Relaxed structures from a DFT study of Cr on Si's site at the Si core of the Lomer edge dislocation in SiC (F-43m)

They can include metastable forms and reference structures, such as a clean host or a free molecule. Learned potentials proposed many of the starting structures, and made any amorphous part.

The defect in the dipole's cell (C280CrSi279, charge +1, net moment 1 μB), relaxed in r2SCAN:
560
Lattice="15.3561 -15.482 -1.5404 15.3562 15.482 1.5401 0 0 12.3218" pbc="T T T"
Si 15.294 -13.823 -0.001
C 13.903 -12.652 -0.001
C 16.938 -12.724 -0.001
Si 15.738 -9.396 -0.001
Si 18.814 -9.439 -0.003
Si 12.732 -9.318 0
Si 9.726 -9.206 0
C 14.271 -8.262 -0.001
C 17.306 -8.302 -0.002
C 20.419 -8.347 -0.007
C 8.186 -8.191 0
C 11.267 -8.204 0
Si 6.648 -5.158 0
Si 9.724 -5.16 0
Si 12.736 -5.075 -0.001
Si 15.737 -4.995 -0.002
Si 18.824 -4.951 -0.002
Si 21.968 -4.882 -0.002
Si 25.12 -4.881 -0.001
C 8.188 -4.17 0.001
C 5.179 -4.053 0.001
C 11.199 -4.058 0
C 14.171 -3.913 -0.002
C 17.22 -3.865 -0.002
C 20.343 -3.795 -0.002
C 26.745 -3.794 0
C 23.544 -3.696 -0.001
Si 7.032 -1.024 0.004
Si 9.341 -1.044 0.005
Si 4.157 -0.681 -0.002
Si 12.251 -0.717 -0.008
Si 1.11 -0.587 -0.001
Si 15.278 -0.598 -0.003
Si 18.37 -0.522 -0.001
Si 28.723 -0.518 -0.001
Si 21.556 -0.367 -0.001
Si 25.533 -0.366 -0.001
C 15.053 -14.909 1.54
Si 14.062 -11.564 1.54
Si 17.101 -11.632 1.539
C 18.734 -10.556 1.539
C 15.651 -10.487 1.54
C 12.671 -10.372 1.54
Si 8.186 -7.181 1.54
Si 11.27 -7.186 1.54
Si 14.285 -7.196 1.54
Si 17.323 -7.194 1.539
Si 20.432 -7.203 1.537
Si 23.542 -7.208 1.538
C 6.641 -6.171 1.541
C 9.733 -6.172 1.541
C 12.777 -6.117 1.54
C 15.788 -6.084 1.54
C 18.867 -6.077 1.539
C 21.988 -6.04 1.538
Si 8.187 -3.172 1.541
Si 5.249 -3.011 1.54
Si 11.13 -3.025 1.541
Si 14.061 -2.839 1.54
Si 17.11 -2.767 1.539
Si 20.264 -2.671 1.539
Si 26.827 -2.669 1.54
Si 23.545 -2.539 1.539
C 6.774 -2.038 1.541
C 9.611 -2.048 1.542
C 3.921 -1.761 1.539
C 12.465 -1.776 1.541
C 15.479 -1.68 1.54
C 18.569 -1.617 1.539
C 28.521 -1.615 1.54
C 21.777 -1.483 1.539
C 25.312 -1.483 1.54
Si 6.123 1.448 1.545
Si 3.004 1.596 1.539
Si 13.413 1.569 1.54
Si 16.447 1.654 1.54
Si 19.451 1.755 1.54
Si 27.64 1.757 1.54
Si 22.257 2.085 1.54
Si 24.831 2.086 1.54
C 4.703 2.661 1.537
C 11.676 2.665 1.541
C 14.797 2.758 1.541
C 17.83 2.83 1.54
C 20.706 3.049 1.54
C 26.382 3.05 1.54
C 23.543 3.323 1.54
Si 9.751 5.949 1.535
Si 6.603 5.959 1.528
Si 12.908 6.042 1.541
Si 15.989 6.087 1.54
Si 18.997 6.165 1.54
Si 22.003 6.276 1.54
C 8.183 7.106 1.539
C 11.3 7.127 1.54
C 14.419 7.177 1.54
C 17.457 7.219 1.54
C 20.462 7.278 1.54
Si 18.996 10.413 1.541
Si 12.908 10.532 1.54
Si 15.996 10.492 1.54
C 14.512 11.619 1.54
C 17.563 11.575 1.54
Si 10.479 1.304 1.553
C 7.831 2.53 1.559
Si 15.299 -13.823 3.08
C 13.907 -12.652 3.08
C 16.953 -12.725 3.079
Si 15.741 -9.396 3.08
Si 18.818 -9.442 3.079
Si 12.733 -9.318 3.081
Si 9.727 -9.206 3.081
C 20.427 -8.355 3.077
C 14.273 -8.263 3.081
C 17.309 -8.304 3.08
C 8.187 -8.191 3.081
C 11.268 -8.204 3.081
Si 6.649 -5.158 3.081
Si 9.725 -5.161 3.081
Si 12.737 -5.075 3.082
Si 15.738 -4.995 3.081
Si 18.825 -4.952 3.079
Si 21.968 -4.882 3.079
Si 25.12 -4.881 3.08
C 8.188 -4.171 3.081
C 5.178 -4.053 3.08
C 11.199 -4.058 3.082
C 14.172 -3.913 3.083
C 17.221 -3.865 3.08
C 20.344 -3.795 3.079
C 26.745 -3.794 3.08
C 23.544 -3.697 3.079
Si 7.033 -1.025 3.078
Si 9.345 -1.046 3.08
Si 4.151 -0.687 3.08
Si 12.258 -0.722 3.093
Si 1.108 -0.588 3.08
Si 15.281 -0.598 3.083
Si 18.371 -0.522 3.08
Si 28.722 -0.518 3.08
Si 21.557 -0.367 3.08
Si 25.533 -0.366 3.08
C 10.545 0.334 3.101
C 5.86 0.37 3.077
C 2.777 0.511 3.079
C 13.609 0.499 3.084
C 16.683 0.57 3.081
C 19.771 0.67 3.08
C 27.319 0.671 3.08
C 22.727 1.068 3.08
C 24.361 1.068 3.08
Cr 8.173 3.546 3.073
Si 4.863 3.76 3.077
Si 11.499 3.761 3.091
Si 14.627 3.85 3.084
Si 17.668 3.918 3.081
Si 20.613 4.101 3.08
Si 26.474 4.101 3.08
Si 23.543 4.288 3.08
C 6.544 4.795 3.066
C 9.814 4.785 3.079
C 12.987 4.922 3.082
C 16.076 4.994 3.081
C 19.058 5.11 3.081
C 22.014 5.272 3.08
C 25.071 5.272 3.08
Si 11.296 8.279 3.081
Si 14.407 8.29 3.081
Si 17.445 8.288 3.081
Si 20.459 8.298 3.081
C 9.741 9.442 3.08
C 12.863 9.404 3.08
C 15.942 9.399 3.08
C 18.954 9.367 3.08
Si 14.628 12.721 3.08
Si 17.682 12.657 3.08
C 16.258 13.808 3.08
C 15.058 -14.908 4.62
Si 14.067 -11.564 4.62
Si 17.113 -11.633 4.62
C 18.754 -10.561 4.619
C 15.659 -10.489 4.62
C 12.674 -10.372 4.621
Si 8.186 -7.181 4.621
Si 11.27 -7.186 4.621
Si 14.286 -7.196 4.621
Si 17.324 -7.194 4.62
Si 20.435 -7.204 4.62
Si 23.543 -7.208 4.62
C 6.641 -6.171 4.621
C 9.733 -6.172 4.622
C 12.777 -6.117 4.622
C 15.789 -6.084 4.621
C 18.868 -6.078 4.619
C 21.989 -6.04 4.619
Si 8.187 -3.169 4.621
Si 5.249 -3.012 4.62
Si 11.127 -3.021 4.624
Si 14.057 -2.836 4.626
Si 17.108 -2.766 4.621
Si 20.263 -2.67 4.62
Si 26.827 -2.669 4.62
Si 23.545 -2.539 4.62
C 6.772 -2.038 4.616
C 9.608 -2.044 4.622
C 3.921 -1.761 4.622
C 12.463 -1.775 4.631
C 15.477 -1.679 4.623
C 18.568 -1.616 4.62
C 28.522 -1.615 4.62
C 21.776 -1.483 4.62
C 25.313 -1.483 4.62
Si 6.164 1.414 4.614
Si 10.19 1.422 4.623
Si 3.02 1.591 4.62
Si 13.354 1.588 4.624
Si 16.433 1.657 4.621
Si 19.446 1.756 4.62
Si 27.642 1.757 4.62
Si 22.256 2.085 4.62
Si 24.832 2.086 4.62
C 8.198 2.376 4.626
C 4.752 2.656 4.619
C 11.618 2.651 4.62
C 14.776 2.755 4.621
C 17.823 2.829 4.621
C 20.703 3.049 4.62
C 26.383 3.049 4.62
C 23.543 3.322 4.62
Si 6.618 5.947 4.623
Si 9.755 5.95 4.626
Si 12.91 6.042 4.624
Si 15.989 6.087 4.622
Si 18.997 6.165 4.621
Si 22.003 6.276 4.621
C 8.186 7.105 4.618
C 11.303 7.128 4.623
C 14.42 7.177 4.622
C 17.457 7.22 4.621
C 20.462 7.278 4.621
Si 18.996 10.413 4.62
Si 12.908 10.532 4.621
Si 15.996 10.492 4.621
C 14.512 11.619 4.621
C 17.563 11.575 4.621
Si 15.305 -13.822 6.16
C 13.911 -12.652 6.16
C 16.961 -12.725 6.16
Si 15.743 -9.397 6.16
Si 18.823 -9.443 6.159
Si 12.734 -9.319 6.161
Si 9.727 -9.206 6.161
C 20.43 -8.355 6.158
C 14.274 -8.264 6.161
C 17.311 -8.305 6.16
C 8.186 -8.192 6.161
C 11.268 -8.205 6.161
Si 6.649 -5.157 6.161
Si 9.724 -5.159 6.162
Si 12.735 -5.073 6.162
Si 15.736 -4.993 6.162
Si 18.824 -4.95 6.159
Si 21.968 -4.881 6.159
Si 25.12 -4.881 6.16
C 8.187 -4.169 6.161
C 5.178 -4.053 6.16
C 11.197 -4.057 6.163
C 14.169 -3.912 6.164
C 17.219 -3.864 6.16
C 20.343 -3.794 6.159
C 26.745 -3.794 6.161
C 23.544 -3.696 6.16
Si 7.035 -1.035 6.16
Si 9.337 -1.036 6.162
Si 4.16 -0.684 6.162
Si 12.212 -0.685 6.166
Si 1.113 -0.587 6.161
Si 15.263 -0.59 6.162
Si 18.364 -0.52 6.16
Si 28.724 -0.518 6.161
Si 21.555 -0.367 6.16
Si 25.533 -0.366 6.16
C 5.882 0.374 6.163
C 10.49 0.373 6.165
C 2.786 0.512 6.161
C 13.586 0.51 6.162
C 16.672 0.573 6.161
C 19.766 0.671 6.161
C 27.321 0.671 6.16
C 22.725 1.068 6.16
C 24.361 1.068 6.161
Si 8.185 3.597 6.163
Si 4.895 3.761 6.161
Si 11.476 3.762 6.165
Si 14.616 3.85 6.162
Si 17.663 3.918 6.161
Si 20.611 4.1 6.161
Si 26.475 4.101 6.161
Si 23.543 4.288 6.161
C 6.591 4.781 6.157
C 9.781 4.782 6.161
C 12.975 4.92 6.161
C 16.071 4.993 6.161
C 19.056 5.109 6.161
C 22.014 5.271 6.161
C 25.072 5.271 6.161
Si 11.297 8.279 6.164
Si 14.407 8.29 6.162
Si 17.445 8.288 6.161
Si 20.459 8.298 6.161
C 9.742 9.442 6.16
C 12.863 9.405 6.162
C 15.943 9.399 6.161
C 18.954 9.367 6.161
Si 14.628 12.72 6.161
Si 17.682 12.657 6.162
C 16.258 13.808 6.161
C 15.06 -14.908 7.701
Si 14.068 -11.564 7.701
Si 17.115 -11.632 7.7
C 18.754 -10.56 7.699
C 15.659 -10.489 7.7
C 12.674 -10.373 7.701
Si 8.186 -7.181 7.701
Si 11.269 -7.185 7.701
Si 14.285 -7.197 7.701
Si 17.323 -7.194 7.699
Si 20.431 -7.201 7.696
Si 23.543 -7.207 7.699
C 6.641 -6.17 7.702
C 9.732 -6.172 7.702
C 12.776 -6.118 7.701
C 15.788 -6.085 7.7
C 18.866 -6.076 7.698
C 21.988 -6.038 7.699
Si 8.186 -3.169 7.702
Si 5.248 -3.013 7.702
Si 11.124 -3.016 7.702
Si 14.047 -2.826 7.702
Si 17.103 -2.763 7.7
Si 20.261 -2.669 7.7
Si 26.827 -2.668 7.701
Si 23.545 -2.539 7.7
C 6.769 -2.042 7.701
C 9.605 -2.043 7.702
C 3.923 -1.759 7.702
C 12.449 -1.761 7.704
C 15.469 -1.674 7.701
C 18.564 -1.615 7.7
C 28.523 -1.614 7.701
C 21.774 -1.483 7.7
C 25.313 -1.482 7.701
Si 6.221 1.436 7.701
Si 10.145 1.437 7.703
Si 3.036 1.595 7.701
Si 13.336 1.595 7.702
Si 16.425 1.659 7.701
Si 19.443 1.757 7.701
Si 27.644 1.757 7.701
Si 22.255 2.085 7.701
Si 24.832 2.085 7.701
C 8.189 2.407 7.699
C 4.772 2.656 7.699
C 11.599 2.654 7.702
C 14.767 2.755 7.702
C 17.819 2.829 7.701
C 20.702 3.048 7.701
C 26.384 3.049 7.701
C 23.543 3.322 7.701
Si 6.618 5.947 7.7
Si 9.754 5.948 7.704
Si 12.906 6.04 7.702
Si 15.987 6.086 7.702
Si 18.996 6.164 7.701
Si 22.002 6.276 7.701
C 8.187 7.107 7.699
C 11.3 7.126 7.702
C 14.418 7.176 7.702
C 17.456 7.219 7.701
C 20.462 7.278 7.701
Si 18.996 10.413 7.701
Si 12.908 10.532 7.702
Si 15.997 10.492 7.702
C 14.512 11.619 7.702
C 17.563 11.575 7.702
Si 15.303 -13.822 9.241
C 13.909 -12.652 9.241
C 16.958 -12.725 9.24
Si 15.741 -9.396 9.24
Si 18.818 -9.439 9.237
Si 12.733 -9.318 9.241
Si 9.726 -9.206 9.241
C 14.272 -8.263 9.24
C 17.308 -8.303 9.239
C 20.422 -8.347 9.233
C 8.186 -8.192 9.241
C 11.267 -8.205 9.241
Si 6.648 -5.157 9.242
Si 9.723 -5.159 9.242
Si 12.734 -5.073 9.241
Si 15.735 -4.993 9.239
Si 18.822 -4.95 9.238
Si 21.967 -4.881 9.239
Si 25.12 -4.881 9.24
C 8.187 -4.168 9.243
C 5.178 -4.053 9.243
C 11.197 -4.057 9.241
C 14.168 -3.911 9.239
C 17.218 -3.864 9.239
C 20.342 -3.794 9.239
C 26.745 -3.794 9.241
C 23.544 -3.696 9.24
Si 7.034 -1.034 9.242
Si 9.335 -1.035 9.243
Si 4.167 -0.679 9.242
Si 12.204 -0.68 9.241
Si 1.115 -0.586 9.241
Si 15.26 -0.588 9.24
Si 18.363 -0.519 9.24
Si 28.725 -0.518 9.241
Si 21.554 -0.367 9.241
Si 25.534 -0.366 9.241
C 5.891 0.38 9.242
C 10.478 0.381 9.247
C 2.79 0.514 9.241
C 13.581 0.511 9.242
C 16.67 0.573 9.241
C 19.765 0.671 9.241
C 27.321 0.672 9.241
C 22.725 1.068 9.241
C 24.361 1.068 9.241
Si 8.185 3.584 9.244
Si 4.898 3.762 9.239
Si 11.472 3.763 9.24
Si 14.614 3.85 9.241
Si 17.662 3.918 9.241
Si 20.611 4.1 9.241
Si 26.475 4.1 9.241
Si 23.543 4.288 9.241
C 6.592 4.783 9.239
C 9.779 4.78 9.243
C 12.973 4.919 9.242
C 16.07 4.992 9.242
C 19.055 5.109 9.241
C 22.013 5.271 9.241
C 25.072 5.271 9.241
Si 11.295 8.277 9.242
Si 14.406 8.289 9.241
Si 17.445 8.288 9.241
Si 20.459 8.299 9.241
C 9.742 9.443 9.241
C 12.862 9.404 9.242
C 15.942 9.399 9.242
C 18.954 9.368 9.241
Si 14.629 12.721 9.241
Si 17.683 12.658 9.242
C 16.26 13.809 9.242
C 15.055 -14.909 10.781
Si 14.064 -11.564 10.781
Si 17.105 -11.632 10.78
C 18.741 -10.554 10.778
C 15.653 -10.487 10.78
C 12.671 -10.372 10.781
Si 8.186 -7.181 10.782
Si 11.269 -7.186 10.781
Si 14.284 -7.196 10.78
Si 17.322 -7.193 10.779
Si 20.429 -7.199 10.775
Si 23.542 -7.207 10.779
C 6.641 -6.171 10.782
C 9.732 -6.172 10.782
C 12.776 -6.117 10.781
C 15.787 -6.084 10.78
C 18.865 -6.075 10.778
C 21.987 -6.038 10.779
Si 8.186 -3.168 10.784
Si 5.249 -3.011 10.783
Si 11.125 -3.02 10.781
Si 14.054 -2.834 10.778
Si 17.106 -2.765 10.779
Si 20.262 -2.67 10.78
Si 26.827 -2.668 10.781
Si 23.545 -2.539 10.78
C 6.771 -2.038 10.787
C 9.607 -2.043 10.785
C 3.923 -1.759 10.781
C 12.458 -1.771 10.775
C 15.475 -1.678 10.779
C 18.566 -1.616 10.78
C 28.522 -1.614 10.781
C 21.775 -1.483 10.78
C 25.313 -1.483 10.781
Si 6.212 1.434 10.785
Si 10.148 1.445 10.782
Si 3.031 1.595 10.781
Si 13.342 1.593 10.779
Si 16.428 1.658 10.781
Si 19.445 1.756 10.781
Si 27.643 1.757 10.781
Si 22.256 2.085 10.781
Si 24.832 2.086 10.781
C 8.182 2.409 10.799
C 4.766 2.657 10.781
C 11.602 2.654 10.784
C 14.769 2.755 10.782
C 17.82 2.829 10.782
C 20.702 3.049 10.781
C 26.384 3.049 10.781
C 23.543 3.322 10.781
Si 9.749 5.945 10.781
Si 6.606 5.961 10.769
Si 12.906 6.041 10.781
Si 15.987 6.087 10.781
Si 18.996 6.165 10.781
Si 22.002 6.276 10.781
C 8.184 7.108 10.78
C 11.297 7.123 10.784
C 14.418 7.176 10.782
C 17.456 7.219 10.781
C 20.462 7.278 10.781
Si 18.996 10.413 10.782
Si 12.908 10.532 10.781
Si 15.997 10.492 10.782
C 14.512 11.619 10.782
C 17.563 11.575 10.782
C 5.87 0.378 12.324
C 10.52 0.354 12.311
C 2.78 0.512 12.321
C 13.603 0.501 12.318
C 16.68 0.571 12.321
C 19.77 0.67 12.321
C 27.319 0.671 12.321
C 22.726 1.068 12.321
C 24.361 1.068 12.321
Si 8.13 3.624 12.312
Si 4.874 3.766 12.316
Si 11.477 3.765 12.311
Si 14.619 3.851 12.319
Si 17.665 3.918 12.321
Si 20.612 4.101 12.321
Si 26.474 4.101 12.321
Si 23.543 4.288 12.322
C 6.562 4.808 12.304
C 9.768 4.771 12.332
C 12.973 4.921 12.323
C 16.071 4.994 12.322
C 19.057 5.11 12.322
C 22.014 5.271 12.322
C 25.071 5.272 12.322
Si 11.295 8.279 12.32
Si 14.406 8.289 12.322
Si 17.445 8.288 12.322
Si 20.459 8.298 12.322
C 9.741 9.443 12.321
C 12.862 9.404 12.322
C 15.942 9.399 12.322
C 18.954 9.367 12.322
Si 14.628 12.721 12.321
Si 17.683 12.658 12.321
C 16.259 13.809 12.321
